First-principles data

[r2SCAN+SOC] orthorhombic Bi2SbS4 in Imma, no. 74: average DOS within approximately ±0.4 eV of the Fermi level = 0.307 states/eV per atom
[r2SCAN meta-GGA] ZnV2O4 in R3m, no spin: average DOS within approximately ±0.4 eV of the Fermi level = 0.498 states/eV per atom
[r2SCAN meta-GGA] monoclinic Sn2Cr3S8 in C2/m, no. 12, using the Sn2Cr3Se8 cell parameters: average DOS within approximately ±0.4 eV of the Fermi level = 0.225 states/eV per atom, degree of spin polarisation around EF = -10.28 %, maximum local spin moment = 2.993 Bohr magnetons
[r2SCAN meta-GGA] monoclinic Hf4ZrTi3O4 in Cm, no. 8, (010) biaxial strain, ε = +1.6%: average DOS within approximately ±0.4 eV of the Fermi level = 0.322 states/eV per atom, mean in-plane stress σ∥ (positive = tensile) = 5.785 GPa
[DFT (PBEsol)] orthorhombic Ag3InSb2 in Cmcm, no. 63: average DOS within approximately ±0.4 eV of the Fermi level = 0.384 states/eV per atom
[r2SCAN+D3(BJ)] monoclinic TiV2SnS8 in P2/m, no. 10: average DOS within approximately ±0.4 eV of the Fermi level = 0.384 states/eV per atom, degree of spin polarisation around EF = 77.63 %, G_Hill = 18.06 GPa, E_Hill = 47.16 GPa, maximum local spin moment = 1.212 Bohr magnetons, isotropic Poisson ratio (VRH) = 0.306
[vdW-DF-C09] rhombohedral Zn3CdHfO6 in R3m, no. 160: average DOS within approximately ±0.4 eV of the Fermi level = 0.261 states/eV per atom
[WC] tetragonal RuTiTaO6 in P4_2nm, no. 102: average DOS within approximately ±0.4 eV of the Fermi level = 0.350 states/eV per atom, degree of spin polarisation around EF = -58.49 %, maximum local spin moment = 0.692 Bohr magnetons
[EV93] Fe2AgGa3 in P4/mmm, no spin: average DOS within approximately ±0.4 eV of the Fermi level = 0.945 states/eV per atom
[WC] cubic GaFe in Pm-3m, no. 221: average DOS within approximately ±0.4 eV of the Fermi level = 1.103 states/eV per atom, degree of spin polarisation around EF = -57.64 %, maximum local spin moment = 0.680 Bohr magnetons
[HSE06 hybrid DFT] orthorhombic LaPdZn in Pnma, no. 62, +2% [001] uniaxial strain, lateral dimensions fixed: average DOS within approximately ±0.4 eV of the Fermi level = 0.506 states/eV per atom, E_strained − E_unstrained = 2.932 meV per atom, uniaxial normal stress (compression negative) = 2.019 GPa
[r2SCAN-L] monoclinic HfZr2PdNi3Sb4 in Pm, no. 6: average DOS within approximately ±0.4 eV of the Fermi level = 0.473 states/eV per atom